Calculated properties

Formula  Space group  Method  Mean distance between the Fe site and its first-shell neighbors [angstrom]
Fe2B  C2/m  DFT (r2SCAN)  2.429